Computed values

* wurtzite GaN (P63mc), Al on Ga's site next to Be on Ga's site, charge -1, atom: Be with 4 N at 1.82 to 1.85 Å, part of the defect: r2SCAN ΔSCF (remark: such values missed their lab check, which had only other elements) Be 1s core-level shift with respect to Be_Ga in the -1 charge state 0.07 eV
* elementary step SiH3Cl* → SiH3* + Cl* on the Si termination of tetragonal WSi2(112) at 12.9 nm⁻² O precoverage, 1.24 nm² cell: harmonic transition-state theory on rev-vdW-DF2 (remark: this method missed its lab check on clean surfaces' barriers; the surface itself rearranges; may include a further rebuilding of the surface) 300 °C reverse rate constant per site at unit coverages, log10(k/s⁻¹) -4.7, log10 of the probability of reaction per impinging gas molecule at 300 °C, provided the layer does not block it -14.1
* orthorhombic titanium monosilicide (Pnma), Mo on the Si site, rich limits set by the pure elements or spontaneous vacancies, ignoring other compounds: r²SCAN (remark: not checked against measurements) Mo impurity formation energy in the Ti-rich limit, referenced to bulk Mo 1.35 eV, Mo impurity formation energy in the Si-rich limit, referenced to bulk Mo 2.96 eV
* alpha-alumina (R-3c), C-Mg pair (C_O–Mg_Al), charge -1, spin 1, about C1 symmetry, nucleus: O with 4 Al at 1.85 to 2.00 Å, 2.66 Å from the atom with the most spin: r2SCAN on HSE06 geometries (remark: in a test radical the isotropic part was over 25% off the all-electron value) ¹⁷O A_iso -11.1 MHz, anisotropic part b of the ¹⁷O hyperfine interaction (A∥ = a_iso + 2b) -3.94 MHz
* amorphous oxide with a metal composition of In:Ga:Zn = 3:2:1, O atom (bonded to 2 In and 2 Ga; 3.88 Å from the defect) at interstitial H (charge +1; as a hydroxyl; nearest metals Ga at 2.4 Å, In at 2.5 Å, In at 2.8 Å, In at 2.9 Å and In at 3.0 Å): r²SCAN (remark: such values missed their lab check; a learned potential made the glass) ¹⁷O quadrupolar coupling constant C_Q 1.93 MHz, quadrupolar asymmetry 0.22
* chlorinated monoclinic HfO2(-111), with 2.3 terminal Cl and 6.9 bridging Cl per nm², recoil ejection of HfCl from the surface, kick along the outward normal to the group HfCl as a whole, which has 5 Hf-O and 1 Hf-Cl bonds to the surface and whose Hf lies 2.30 Å below the highest atom, 1.31 nm² cell at 0 K, one trajectory after a recoil of 22.82 eV, the departing fragment being the kicked atoms with any ligands that hung on them, less any that have broken away: r2SCAN molecular dynamics rise of the departing fragment at 109.73 fs 3.52 Å, rise of the departing fragment at 139.9 fs 4.02 Å, rise of the departing fragment at 172.9 fs 4.52 Å, rise of the departing fragment at 211.9 fs 5.03 Å, rise of the departing fragment at 259.9 fs 5.52 Å, rise of the departing fragment at 307.9 fs 6.02 Å
* bare Pt(111) surface, ordered monolayer of the amine C10H6F17N (R-NH2 → RNH2*, R = 1H,1H,2H,2H-perfluorodecyl), 3.75 molecules per nm², 1 per cell: BEEF-vdW on rev-vdW-DF2 geometries (remark: not checked against measurements) ΔE_rxn per molecule (vs uncoated surface + gas, negative if favourable) -1.47 eV, φ (uncoated substrate) 5.91 eV
* Sb substituted for one Si atom in the top plane of the Si-terminated hexagonal MoSi2(10-11) surface: rev-vdW-DF2 perpendicular height of antimony measured from the outermost atoms of the clean surface 0.39 Å, Sb off-centering distance 0.39 Å, nearest-neighbor Sb–Si distance 2.64 Å, nearest-neighbor Sb–Mo distance 2.85 Å, net Bader charge of Sb 0.00 e, greatest distance moved by a host atom 0.16 Å
* H-covered AlN(0001), reaction N2H4(g) + H* → N2H3* + H2(g) (exchange with a surface group; the molecule's H atom bonds to the surface group's H atom, and the rest of the molecule stays on the surface) at a surface Al atom, H on three top atoms in four, 1.00 nm² cell: transition-state theory on rev-vdW-DF2//r2SCAN+rVV10 (remark: not checked against measurements) log10(k/s⁻¹) from the adsorbed state at 1100 °C 11.6, log10(k/s⁻¹) from the adsorbed state at 1350 °C 11.8, log10(k/s⁻¹) from the adsorbed state at 1600 °C 12.0
* missing O atom near the interface of a SiO2 film on GaN(1-100), 3.9 Å into the amorphous SiO2 from interface 1, at a site bonded to 2 Si: HSE (remark: one site in one model; a metastable level; this method missed its lab check) (+1/0) charge transition level above the VBM of amorphous SiO2 1.38 eV, E_C − E_t (+1/0, a-SiO2) 6.09 eV
* reaction HI* → H* + I* on Ru(0001) precovered with 1.3 dmbd per nm², 1.59 nm² cell, dmbd: 2,3-dimethylbutadiene: harmonic transition-state theory on rev-vdW-DF2 (remark: this method missed its lab check on clean surfaces' barriers; any barrier to entering the layer is left out) log10 of the probability of reaction per impinging gas molecule at 300 °C, provided the layer does not block it 0.0
* CH3NC(CH3)NCH2(a) → CH3NC(CH3)NCH(a) + H(a) on RuAl(110)-Al/Ru: harmonic transition-state theory on rev-vdW-DF2 (remark: this method missed its lab check on barriers) lg(k_fwd/s⁻¹) at 200 °C 13.0, lg(k_fwd/s⁻¹) at 300 °C 13.0, lg(k_fwd/s⁻¹) at 400 °C 13.1, 300 °C reverse rate constant per site at unit coverages, log10(k/s⁻¹) 7.6, base-10 logarithm of the reactive sticking coefficient at 300 °C 0.0
* CdTe (space group F-43m) doped with 9.0×10²⁰ cm⁻³ Cl occupying 6.25% of the Te sublattice, periodic array of neutral dopants, at the undoped r2SCAN+rVV10 lattice, no spin-orbit coupling: HSE06 on r2SCAN geometries (remark: not checked against measurements) impurity scattering potential for electrons (rms matrix element times cell volume) at q = 0.96 Å⁻¹ and 1.06 eV from the conduction band edge 110 eV Å³
* amorphous In-Ga-Zn oxide (In:Ga:Zn = 2:3:1), hydroxyl's H at interstitial H (charge -1; with two electrons trapped on metals): r²SCAN (remark: such values missed their lab check, which had only other elements; a learned potential made the glass; some sites may ionize in a larger cell; some sites aren't minima in HSE06; some sites include a lasting rearrangement of the glass; most sites are probably less stable than at charge +1) mean magnitude of the ²H quadrupolar coupling constant C_Q over the 4 sites whose O is bonded to 2 In and 1 Zn 0.201 MHz, mean magnitude of the nuclear quadrupole coupling constant C_Q of ²H over the 3 sites whose O is bonded to 3 In 0.239 MHz, mean magnitude of the ²H quadrupolar coupling constant C_Q over the 7 sites whose O is bonded to 1 In and 1 Ga 0.179 MHz, mean magnitude of the ²H quadrupolar coupling constant C_Q over the 3 sites whose O is bonded to 1 In and 1 Zn 0.258 MHz
* SiCl4* → SiCl3* + Cl* on Si-precovered Co/Si-terminated CoSi(100) (13.7 Si/nm²), 1.17 nm² cell: harmonic transition-state theory on rev-vdW-DF2 (remark: this method missed its lab check on clean surfaces' barriers; the saddle is mainly another motion than the bond's breaking; may be too fast, as any rise to the separated fragments isn't counted) lg(k_fwd/s⁻¹) at 200 °C 6.4, lg(k_fwd/s⁻¹) at 300 °C 7.4, lg(k_fwd/s⁻¹) at 400 °C 8.1, base-10 logarithm of the reactive sticking coefficient at 300 °C -4.8
* clean W(110) surface, C atom (in C2H5N; bonded to 3 H and N) of the adsorbed product of the step NMe2* → MeN=CH2* + H* (earlier: NMe2 is adsorbed alone), coverage 0.88 per nm²: r2SCAN on r2SCAN+rVV10 geometries (remark: the product may have lower forms) Bader atomic charge q(C) in the electronic ground state 0.30 e, Bader atomic charge q(C) in the core-hole final state, hole charge counted -0.80 e, increase in the adsorbate's Bader electron population with the core hole (an overestimate of the charge transfer) 0.50
* capacitor at V = 0 (film: wurtzite Al0.67Sc0.33N (0001), both electrodes: CoSi2 (111) with Si termination), 8 cation planes thick, ordered alloy with zigzag chains of the rarer cation, fluorite-type CoSi2 strained to fit the film, abrupt single-domain model, polarized from bottom to top, with one N vacancy in the outermost layer at the top interface, one per 83 Å², neutral cell: RPBE on r2SCAN+rVV10 geometries (remark: not checked against measurements; an electrode reconstructed) vacancy creation energy referred to N2 at 0 K, with no correction 2.85 eV
* amorphous In-Ga oxide (In:Ga = 3:1), O atom (bonded to 1 In and 2 Ga; 2.85 Å from the defect) at an O vacancy holding two H (charge +2; as one H on metal and a hydroxyl; the missing O was bonded to 2 In and 2 Ga; nearest metals Ga at 1.8 Å, In at 2.4 Å, Ga at 2.4 Å, In at 2.4 Å and Ga at 3.4 Å): HSE06 on r2SCAN geometries (remark: such values missed their lab check; a learned potential made the glass) ¹⁷O quadrupolar coupling constant C_Q 3.61 MHz
* zincite (zinc oxide), Na-S pair (Na_Zn–S_O), charge 0, spin 1/2, about C3v symmetry, nucleus: Zn with 4 O at 1.94 to 2.01 Å, 5.04 Å from the atom with the most spin, mean of 3 alike: PBEsol on HSE06 geometries (remark: this charge is never the stable one; not a gapped ground state in this method) ⁶⁷Zn electric quadrupole coupling e²qQ/h 4.79 MHz, spin density integrated over the atom's Voronoi cell 0.006 electrons
* amorphous oxide with a metal composition of In:Ga:Zn = 1:1:2, O atom (neighbours Ga at 1.86 Å (which has 4 O), Zn at 2.06 Å (4 O), In at 2.12 Å (6 O), In at 2.23 Å (6 O)), defect-free, quenched sample 5, 1 eV broadening, energy scale calibrated to ZnO's measured peak: r2SCAN with a full core hole (remark: not checked against measurements; a learned potential made the glass) O K-edge absorption cross section at the 1st of 2 peaks 1.21 Mb, O K-edge absorption cross section at the 2nd of 2 peaks 0.90 Mb
* bare TiN(100) surface, reaction WF6 → WF5* + F* (dissociative adsorption), 1.16 nm² cell: rev-vdW-DF2//r2SCAN+rVV10 (remark: r2SCAN+rVV10 missed its lab check on barriers; its electronic state is in doubt; the path was followed in a higher electronic state) forward reaction barrier from the adsorbed state 0.58 eV, E_TS − E(separated reactants) -2.36 eV, reverse barrier height E_b,rev 1.72 eV
* reaction Ir(acac)3(g) + 3/4 CH3OH(g) → Ir(s) + 3 Hacac(g) + 3/4 CO(g), Hacac: acetylacetone (enol), acac: acetylacetonate: ωB97M(2) with measured sublimation enthalpies (remark: the same calculation in ωB97M-V missed its lab check) reaction enthalpy ΔH at T = 298 K 0.36 eV
* In2O3 (amorphous), O atom (bonded to 4 In; 3.70 Å from the defect) at interstitial H (charge -1; as a hydroxyl; nearest metals In at 2.5 Å, In at 2.6 Å, In at 2.6 Å, In at 2.7 Å and In at 3.0 Å): r²SCAN (remark: not checked against measurements; a learned potential made the glass; it may ionize in a larger cell; metals trap two of the electrons, and in HSE06 such forms are almost never as stable as charge +1; includes a lasting rearrangement of the glass; without the cell's charged background, about 0.2 eV higher per unit of positive charge; with the core hole its sign may differ) initial-state O 1s core-level shift (CLS) from the mean O binding energy in the defect-free film -0.22 eV, initial-state O 1s core-level shift (CLS) from the same atom's binding energy in the pristine structure 0.16 eV
* isolated (10-11)-oriented La2O3 film with 6 cation layers, taken from the hexagonal P-3m1 structure, indexed on a 3.9 × 3.9 × 6.1 Å cell, 2×1 cell, with 3 H2O taken up on each face per 55 Å² cell: r2SCAN+rVV10 (remark: not checked against measurements) layer-resolved ECoN averaged over both slab faces, cation layer 1 from the surface 5.9, layer-resolved ECoN averaged over both slab faces, cation layer 2 from the surface 6.2, layer-resolved ECoN averaged over both slab faces, cation layer 3 from the surface 5.9